First-principles data

compound; system; method; remark; result
rutile-phase TiO₂ containing 1 Be in place of Ti and 1 vacant O site per 8 formula units; lowest arrangement found, stress-free, space group P1, the ideal rutile cell's axes a ≤ b, single domain at 0 K and fixed strain; LDA; "the same calculation in r2SCAN+rVV10 missed its lab check; the cell is polar, so this may be a frozen ferroelectric's response; undoped rutile TiO2 comes out much too soft"; "large-signal permittivity along c over ±1 MV/cm 51.4; ΔPc at 1 MV/cm (E ∥ c, stiffer sense) 4.44 μC/cm²; stored energy density at 1 MV/cm along c (stiffer field polarity) 2.20 J/cm³; field-induced polarization at 1 MV/cm along c (softer field polarity) 4.49 μC/cm²; ESD at 1 MV/cm (along c, softer polarity) 2.23 J/cm³"
Ruddlesden-Popper form of Sr₄Ti₃O₁₀; (001) film at -2% biaxial strain, space group Cmce, the ideal Ruddlesden-Popper cell's axes a ≤ b, single domain at 0 K and fixed strain; GGA-PBEsol; the same calculation in r2SCAN+rVV10 missed its lab check; "through-thickness large-signal dielectric constant κ for a ±1 MV/cm field swing 53.9; out-of-plane induced polarization at 1 MV/cm 4.68 μC/cm²; capacitive energy density at 1 MV/cm (E ⊥ film plane) 2.33 J/cm³"
Sr₄Ti₃O₁₀ in the Ruddlesden-Popper structure with 1 substitutional Hf on the Ti sublattice per 2-formula-unit cell; stress-free, space group C2/m, the ideal Ruddlesden-Popper cell's axes a ≤ b, single domain at 0 K and fixed strain; LDA; the same calculation in r2SCAN+rVV10 missed its lab check; "large-signal permittivity along a over ±1 MV/cm 102; change in a-axis polarization from 0 to 1 MV/cm 8.91 μC/cm²; a-axis stored energy density U at 1 MV/cm 4.10 J/cm³"
anatase TiO₂:Er,H (1 Er replacing Ti, 1 interstitial H, 8-formula-unit cell); lowest arrangement found, stress-free, space group P1, the ideal anatase cell's axes a ≤ b, single domain at 0 K and fixed strain; LDA; "the same calculation in r2SCAN+rVV10 missed its lab check; functionals disagree on whether it's polar; the cell is polar, so this may be a frozen ferroelectric's response"; "secant permittivity along b between ±1 MV/cm 46.0; polarisation response to a 1 MV/cm field along b, in the less polarisable sense 3.92 μC/cm²; b-axis energy storage density (ESD) at 1 MV/cm in the stiffer sense 1.93 J/cm³; P(1 MV/cm) − P(0) along the softer sense of b 4.04 μC/cm²; stored energy density at 1 MV/cm along the b axis for the softer field polarity 2.00 J/cm³"
perovskite SrTiO₃/CaTiO₃ (111) superlattice; 2 and 2 cation planes in turn, stress-free, space group P1, pseudocubic axes a ≤ b ≤ c, single domain at 0 K and fixed strain; r2SCAN+rVV10 with PBEsol's Born charges and ε∞; "this method missed its lab check; functionals disagree on whether it's polar; seems to include a switch that may be irreversible; the cell is polar, so this may be a frozen ferroelectric's response; omits the quantum motion that keeps real SrTiO3 non-polar"; "effective dielectric permittivity across the layers for a field swing of ±1 MV/cm 282; polarization induced by 1 MV/cm (normal to the layers, in the stiffer sense) 20.69 μC/cm²; energy density stored at 1 MV/cm (normal to the layers, in the stiffer sense) 6.68 J/cm³; polarization induced by 1 MV/cm (normal to the layers, in the softer sense) 29.07 μC/cm²; energy density stored at 1 MV/cm (normal to the layers, in the softer sense) 6.63 J/cm³"
NaCl-type MgO with 2 Be substituted for Mg per 16 formula units; one quasi-random cell, (001) film at 0% biaxial strain, space group Cm, pseudocubic axes a ≤ b, single domain at 0 K and fixed strain; GGA-PBEsol; "not checked against measurements; r2SCAN+rVV10 misses the rise in permittivity seen in real (Be,Mg)O films"; "through-thickness large-signal dielectric constant κ for a ±1 MV/cm field swing 10.1; field-induced polarization perpendicular to the film at 1 MV/cm, for the stiffer field polarity 0.80 μC/cm²; ESD (1 MV/cm, field normal to film, stiffer sense) 0.40 J/cm³"
SrTiO₃ perovskite (1 Zn_Ti + 1 O vacancy per 8 f.u.); lowest arrangement found, stress-free, space group P1, pseudocubic axes a ≤ b ≤ c, single domain at 0 K and fixed strain; r2SCAN+rVV10 with PBEsol's Born charges and ε∞; "this method missed its lab check; the cell is polar, so this may be a frozen ferroelectric's response; its symmetry isn't settled; omits the quantum motion that keeps real SrTiO3 non-polar"; "large-signal permittivity along c over ±1 MV/cm 169; ΔPc at 1 MV/cm (E ∥ c, stiffer sense) 14.55 μC/cm²; stored energy density at 1 MV/cm along c (stiffer field polarity) 4.51 J/cm³; field-induced polarization at 1 MV/cm along c (softer field polarity) 15.17 μC/cm²; ESD at 1 MV/cm (along c, softer polarity) 4.52 J/cm³"
V/N co-substituted anatase TiO₂ with 2 V on the Ti sublattice and 2 N on the O sublattice per 8 f.u.; lowest arrangement found, stress-free, space group P21, the ideal anatase cell's axes a ≤ b, single domain at 0 K and fixed strain; GGA-PBEsol; "the same calculation in r2SCAN+rVV10 missed its lab check; the cell is polar, so this may be a frozen ferroelectric's response"; "secant permittivity along b between ±1 MV/cm 49.0; polarisation response to a 1 MV/cm field along b, in the less polarisable sense 4.19 μC/cm²; b-axis energy storage density (ESD) at 1 MV/cm in the stiffer sense 2.07 J/cm³; P(1 MV/cm) − P(0) along the softer sense of b 4.31 μC/cm²; stored energy density at 1 MV/cm along the b axis for the softer field polarity 2.15 J/cm³"
perovskite SrTiO₃ supercell of 4 formula units with 1 Ti replaced by Zn and another 2 by Nb; lowest arrangement found, stress-free, space group P1, pseudocubic axes a ≤ b ≤ c, single domain at 0 K and fixed strain; GGA-PBEsol; "the same calculation in r2SCAN+rVV10 missed its lab check; seems to include a switch that may be irreversible; the cell is polar, so this may be a frozen ferroelectric's response; omits the quantum motion that keeps real SrTiO3 non-polar"; "large-signal permittivity along a over ±1 MV/cm 156; induced polarization along the a axis at 1 MV/cm for the stiffer field polarity 6.89 μC/cm²; energy stored per unit volume at 1 MV/cm along a, in the less easily polarised sense 2.95 J/cm³; induced dipole moment per unit volume along a at 1 MV/cm (softer bias polarity) 20.51 μC/cm²; a-axis stored energy density U at 1 MV/cm for the softer polarity 4.18 J/cm³"
(001) rs-MgO/rs-CaO SL; 3 and 1 cation planes in turn, stress-free, space group P4/mmm, pseudocubic axes a ≤ b, single domain at 0 K and fixed strain; r2SCAN+rVV10 with PBEsol's Born charges and ε∞; "not checked against measurements; r2SCAN+rVV10 misses the rise in permittivity seen in real (Be,Mg)O films"; "effective dielectric permittivity across the layers for a field swing of ±1 MV/cm 14.6; field-induced out-of-plane polarization at 1 MV/cm 1.21 μC/cm²; stored energy density ∫E dP from 0 to 1 MV/cm normal to the layers 0.60 J/cm³"
(Y + Mo)-doped rutile TiO₂ (8-f.u. cell, Ti sites substituted with 2 Y and 1 Mo); lowest arrangement found, stress-free, space group Imm2, the ideal rutile cell's axes a ≤ b, single domain at 0 K and fixed strain; LDA; "the same calculation in r2SCAN+rVV10 missed its lab check; the cell is polar, so this may be a frozen ferroelectric's response; undoped rutile TiO2 comes out much too soft"; "secant permittivity along b between ±1 MV/cm 38.1; polarisation response to a 1 MV/cm field along b, in the less polarisable sense 3.26 μC/cm²; b-axis energy storage density (ESD) at 1 MV/cm in the stiffer sense 1.61 J/cm³; P(1 MV/cm) − P(0) along the softer sense of b 3.31 μC/cm²; stored energy density at 1 MV/cm along the b axis for the softer field polarity 1.65 J/cm³"
perovskite compound SrHfO₃; (001) film at -3% biaxial strain, space group I4/mcm, pseudocubic axes a ≤ b, single domain at 0 K and fixed strain; LDA; "not checked against measurements; its symmetry isn't settled"; "through-thickness large-signal dielectric constant κ for a ±1 MV/cm field swing 28.6; out-of-plane induced polarization at 1 MV/cm 2.45 μC/cm²; capacitive energy density at 1 MV/cm (E ⊥ film plane) 1.22 J/cm³"